Formula	Space group	Functional	ρλ figure of merit along the worst transport axis [×10⁻¹⁶ Ω m²]	Spin polarization P of the electric current [%]
tetragonal TiTaMnCo	P4mm, #99	r2SCAN	13.1	32